Ba3Al4O9 [P-1], interstitial O
functional: DD-RSH-CAM
remark: further charges may be stable
(-2/0) charge transition level above the VBM: 4.21 eV
(-2/0) charge transition level below the CBM: 3.26 eV

Mg2TeSe [I-42d], Li on Mg's site
functional: HSE06
remark: further charges may be stable
(-1/+1) charge transition level above the VBM: 0.69 eV
(-1/+1) charge transition level below the CBM: 2.58 eV

Ag2Al2Se3S [C2], V_S defect
functional: HSE06
(0/+2) charge transition level above the VBM: 0.84 eV
(0/+2) charge transition level below the CBM: 1.66 eV
(-1/0) charge transition level above the VBM: 2.26 eV
(-1/0) charge transition level below the CBM: 0.24 eV

GaAl2P3 [Cc], Mg_Al defect, on the 4a site, fractional coordinates 0.5, 0.08, 0.5
functional: r2SCAN with HSE06 band edges
(-1/0) charge transition level above the VBM: 0.08 eV
(-1/0) charge transition level below the CBM: 2.21 eV

MgZnTe2 [I-42d], Zn_Te defect
functional: DD-RSH-CAM
(-2/-1) charge transition level above the VBM: 2.87 eV
(-2/-1) charge transition level below the CBM: 0.49 eV

boron nitride [F-43m], O_N-S_N pair
functional: PBE0
(0/+2) charge transition level above the VBM: 4.71 eV

orthorhombic antimony(III) oxide [Pccn], V_O defect, Wyckoff position 4c at (0.25, 0.25, 0.52)
functional: r2SCAN with HSE06 band edges
remark: further charges may be stable
(0/+2) charge transition level above the VBM: 2.04 eV
(0/+2) charge transition level below the CBM: 1.15 eV

HgZn3Se4 [Pmn21], N_Se defect, 4b site (0.24, 0.66, 0.36)
functional: HSE06
remark: further charges may be stable
(-1/+1) charge transition level above the VBM: 0.17 eV
(-1/+1) charge transition level below the CBM: 1.53 eV

beta-magnesium molybdate [C2/m], N_O defect, Wyckoff 4i, at 0.14 0 0.04 in direct coordinates
functional: r2SCAN with HSE06 band edges
(0/+1) charge transition level above the VBM: 0.91 eV
(0/+1) charge transition level below the CBM: 4.29 eV
(-1/0) charge transition level above the VBM: 1.98 eV
(-1/0) charge transition level below the CBM: 3.22 eV

VOF3 [P21/c], O on F's site, site 4e at 0.15 0.64 0.05
functional: HSE06
(+1/+2) charge transition level above the VBM: 2.14 eV
(+1/+2) charge transition level below the CBM: 3.26 eV
(0/+1) charge transition level above the VBM: 2.22 eV
(0/+1) charge transition level below the CBM: 3.18 eV
(-1/0) charge transition level above the VBM: 3.19 eV
(-1/0) charge transition level below the CBM: 2.21 eV

rhombohedral bismuth(III) selenide, Pb_Bi defect
functional: r2SCAN+rVV10 with HSE06 band edges
(-1/0) charge transition level above the VBM: 0.00 eV
(-1/0) charge transition level below the CBM: 0.82 eV

spinel AgIn5S8, Mn_In defect, reduced coordinates (0.63, 0.63, 0.63), position 16e
functional: HSE06
(0/+1) charge transition level above the VBM: 0.35 eV
(0/+1) charge transition level below the CBM: 0.59 eV
(-1/0) charge transition level above the VBM: 0.76 eV
(-1/0) charge transition level below the CBM: 0.19 eV

hafnium orthosilicate [I41/amd], La_Hf-Si_Hf pair
functional: PBE0
(-1/0) charge transition level above the VBM: 1.46 eV
(-2/-1) charge transition level above the VBM: 5.82 eV
(-3/-2) charge transition level above the VBM: 6.23 eV

BiTa7O19 [P-6c2], Sn_Bi defect
functional: r2SCAN with HSE06 band edges
(-1/+1) charge transition level above the VBM: 2.46 eV
(-1/+1) charge transition level below the CBM: 1.96 eV

lanthanum copper oxysulfide [P4/nmm], Zr_La defect
functional: DD-RSH-CAM
(0/+1) charge transition level above the VBM: 2.03 eV
(0/+1) charge transition level below the CBM: 1.51 eV
(-1/0) charge transition level above the VBM: 2.53 eV
(-1/0) charge transition level below the CBM: 1.02 eV

Ba2CaTe3 [P-3m1], H_i defect
functional: HSE06
(-1/+1) charge transition level above the VBM: 1.11 eV
(-1/+1) charge transition level below the CBM: 1.07 eV

BaGeOF4 [Pbcm], Cl_O defect
functional: HSE06
(-1/+1) charge transition level above the VBM: 4.71 eV
(-1/+1) charge transition level below the CBM: 1.57 eV

Tm4O4(BO3)Cl [P21/c], Mg_Tm defect, reduced coordinates (0.32, 0.61, 0.78), position 4e
functional: DD-RSH-CAM
remark: 4f levels left out
(+1/+2) charge transition level above the VBM: 1.59 eV
(+1/+2) charge transition level below the CBM: 6.48 eV
(-1/+1) charge transition level above the VBM: 2.28 eV
(-1/+1) charge transition level below the CBM: 5.79 eV

wurtzite AlN [P63mc], Ti on Al's site next to Zn on Al's site
functional: PBE0
remark: at or just beyond a band edge in HSE06
(-2/-1) charge transition level above the VBM: 6.03 eV
(-2/-1) charge transition level below the CBM: 0.29 eV

Zn4SeS3 [R3m], interstitial H
functional: r2SCAN with HSE06 band edges
(-1/+1) charge transition level above the VBM: 1.67 eV
(-1/+1) charge transition level below the CBM: 1.05 eV

LiNbO3-type ZnSnO3 [R3c], Zn vacancy
functional: r2SCAN with HSE06 band edges
remark: further charges may be stable
(+2/+3) charge transition level above the VBM: 0.53 eV
(+2/+3) charge transition level below the CBM: 2.61 eV
(-1/+2) charge transition level above the VBM: 1.03 eV
(-1/+2) charge transition level below the CBM: 2.11 eV
(-2/-1) charge transition level above the VBM: 1.37 eV
(-2/-1) charge transition level below the CBM: 1.77 eV

trilithium heptaphosphide [P212121], As_P defect, on the 4a site, fractional coordinates 0.03, 0.93, 0.23
functional: r2SCAN with HSE06 band edges
remark: further charges may be stable
(-2/0) charge transition level above the VBM: 2.23 eV
(-2/0) charge transition level below the CBM: 0.30 eV

tungsten sulfoselenide [P-6m2], N_Se defect
functional: r2SCAN+rVV10 with HSE06 band edges
(-1/0) charge transition level above the VBM: 0.48 eV
(-1/0) charge transition level below the CBM: 0.70 eV

SrCF [C2/m], S on F's site
functional: HSE06
(+1/+3) charge transition level above the VBM: 0.69 eV
(+1/+3) charge transition level below the CBM: 4.33 eV
(-1/+1) charge transition level above the VBM: 2.90 eV
(-1/+1) charge transition level below the CBM: 2.12 eV